First-principles data

r2SCAN+U+rVV10 run on Fr4MnSb2Cl12 (R-3m) finished: total magnetic moment per atom = 0.00 Bohr magnetons per atom
r2SCAN run on CaLaYAg (P4mm) finished: ρλ figure of merit along the worst transport axis = 60.5 ×10⁻¹⁶ Ω m², transport spin polarization = 6 %
r2SCAN run on beta-Ba3Ge4 finished: effective mass of electrons = 0.59 m_e
r2SCAN shifted to the HSE06 gap run on AuScS2 (P2/c) finished: long-wavelength index of refraction = 2.69, high-frequency relative permittivity = 7.26, 589 nm refractive index = 2.98, optical anisotropy Δn in the long-wavelength limit = 0.251, birefringence (λ = 589 nm) = 0.331, threshold energy for direct absorption of 1 per micrometer = 2.53 eV
r2SCAN run on YCuSi (P-6m2) finished: mean atoms-in-molecules (AIM) charge on Y = 1.76 e, mean atoms-in-molecules (AIM) charge on Cu = -0.85 e, mean atoms-in-molecules (AIM) charge on Si = -0.91 e
r2SCAN run on Ca2Ir3PtSn4 (P-4m2) finished: V_zz(Ca) = 1.43 ×10²¹ V/m², η of the EFG at Ca = 0.15, absolute value of eQV_zz/h at the calcium nucleus = 1.41 MHz, maximum calcium nuclear quadrupole resonance (NQR) frequency = 0.302 MHz
r2SCAN+rVV10 run on MgHf4Te8 (R-3m) finished: Hf 5d projected DOS at the Fermi level (states/eV per Hf atom) = 0.91, Te 5s projected DOS at the Fermi level (states/eV per Te atom) = 0.007, Te 5p projected DOS at the Fermi level (states/eV per Te atom) = 0.092
r2SCAN+SOC run on C11H16N2O2SiW (P-1) finished: SOC-induced valence-band spin splitting = 0.00 meV, spin-splitting coefficient α_VB = 0.00 eV Å, energy separation of the spin-split conduction bands = 0.00 meV, spin-splitting parameter α of the conduction band = 0.00 eV Å
r2SCAN run on Pd7InTe2 (I4/mmm) finished: DOS at E_F with SOC = 0.47 per eV per atom
r2SCAN run on Ag2V3TeS6 (Pm) finished: modulus of rigidity = 41.0 GPa, Young's modulus (Y) = 102 GPa, Poisson's ratio (μ) = 0.24, crystal density = 5.27 g cm⁻³, B = 62.0 GPa, universal elastic anisotropy (A_U) = 1.1
r2SCAN run on Ir3ZnIn2 (P4/mmm) finished: ħω_p (intraband, unscreened) = 5.16 eV, unscreened plasma energy (minimum over polarisation directions) = 4.55 eV, first (lowest) plasmon energy = 18.42 eV, solar absorptance of an opaque sample = 44 %, visible light transmission (VLT) through a 10 nm film = 27 %, width of the hyperbolic region = 0.00 eV
r2SCAN+rVV10 run on Cs2TcCl2F4 (C2/m) finished: Cs 5p orbital occupancy per atom = 6.0, band center ε_5p − E_VBM of occupied Cs states = -6.75 eV, Tc 4d orbital occupancy per atom = 4.7, band center ε_4d − E_VBM of occupied Tc states = -3.11 eV, Cl 3p orbital occupancy per atom = 5.5, band center ε_3p − E_VBM of occupied Cl states = -2.23 eV
r2SCAN run on Rh2SbAs (Pmc2_1) finished: As 4s orbital occupancy per atom = 1.7, mean energy of the filled arsenic 4s states measured from the Fermi level = -12.08 eV, As 4p orbital occupancy per atom = 3.3, mean energy of the filled arsenic 4p states measured from the Fermi level = -4.66 eV
r2SCAN+U+rVV10 run on InCrF6 (C2/m) finished: energy separation between the spin-up and spin-down valence band maxima = 2.05 eV, E_CBM(opposite spin) − E_CBM = 0.33 eV
r2SCAN run on ZnP2O6 (Cc) finished: second-order elastic constant C44 = 9.6 GPa, second-order elastic constant C55 = 28.0 GPa, second-order elastic constant C66 = 13.2 GPa, second-order elastic constant C15 = -4.4 GPa, second-order elastic constant C25 = 2.4 GPa, second-order elastic constant C35 = -4.4 GPa
r2SCAN+U run on NiTcO2 (C2/m) finished: Ni 3d orbital occupancy per atom = 8.5, mean energy of the filled nickel 3d states measured from the Fermi level = -3.14 eV, Tc 4d orbital occupancy per atom = 5.3, mean energy of the filled technetium 4d states measured from the Fermi level = -4.35 eV, O 2p orbital occupancy per atom = 5.0, mean energy of the filled oxygen 2p states measured from the Fermi level = -6.05 eV
r2SCAN run on LaAg2Sn2 (P2_1/m) finished: Im ε_inter at ħω = 3 eV = 13, Im ε_inter at ħω = 5 eV = 6.2
HSE06 run on FrInBi2 (C2/c) finished: computed energy gap = 0.00 eV
r2SCAN run on BaNdSn2S6 (Pmc2_1) finished: formation energy from the elements = -1.40 eV per atom
r2SCAN run on KGaOS (Pmc2_1) finished: Ga–O nearest-neighbor distance = 1.84 Å, Ga–S nearest-neighbor distance = 2.31 Å, K–O nearest-neighbor distance = 2.68 Å
r2SCAN+U run on Rb2NaUCl6 (P2_1/c) finished: Rb 4p orbital occupancy per atom = 6.0, band center ε_4p − E_VBM of occupied Rb states = -11.56 eV, U 6d orbital occupancy per atom = 1.7, U 5f orbital occupancy per atom = 3.2, band center ε_5f − E_VBM of occupied U states = -0.09 eV, Cl 3p orbital occupancy per atom = 5.6
r2SCAN+rVV10 run on LiAsTe2 (Cc) finished: As–Te nearest-neighbor distance = 2.56 Å, Li–Te nearest-neighbor distance = 2.91 Å
r2SCAN run on Mg6IrAg3 (P21/m) finished: Ir 5d orbital occupancy per atom = 8.8, mean energy of the filled iridium 5d states measured from the Fermi level = -2.19 eV, Ag 4d orbital occupancy per atom = 9.9, mean energy of the filled silver 4d states measured from the Fermi level = -5.39 eV
r2SCAN run on ScPdSi2 (Cmcm) finished: bulk modulus B = 132 GPa
r2SCAN+rVV10 run on Gd2MgSe4 spinel finished: mean atoms-in-molecules (AIM) charge on Gd = 1.87 e, mean atoms-in-molecules (AIM) charge on Mg = 1.66 e, mean atoms-in-molecules (AIM) charge on Se = -1.35 e
r2SCAN run on Nd2B5 (C2/c) finished: bulk modulus B = 120 GPa
r2SCAN+U run on Li3V5O8 (C2/m) finished: energy separation between the spin-up and spin-down valence band maxima = 0.01 eV, E_CBM(opposite spin) − E_CBM = 0.09 eV
HSE06 run on FrEuI3 (Cmcm) finished: computed energy gap = 3.15 eV
r2SCAN run on SrGaSn2 (C2/c) finished: ρλ figure of merit along the worst transport axis = 29.0 ×10⁻¹⁶ Ω m²
r2SCAN run on Pt5Zn2Al (Pbam) finished: volume-normalised absorption cross-section of a small spherical particle in water over 400–700 nm = 16 μm²/μm³, volume-normalised absorption cross-section of a small spherical particle in water over 700–1350 nm = 3.1 μm²/μm³
r2SCAN run on La3Y13O24 (C2) finished: bulk modulus B = 141 GPa
r2SCAN+U run on Rb2Pu3O8(SeO3)2 (P-1) finished: V_zz(Rb) = -3.61 ×10²¹ V/m², η of the EFG at Rb = 0.43, absolute value of eQV_zz/h at the rubidium nucleus = 11.6 MHz, maximum rubidium nuclear quadrupole resonance (NQR) frequency = 6.00 MHz, V_zz(Se) = -34.9 ×10²¹ V/m², η of the EFG at Se = 0.06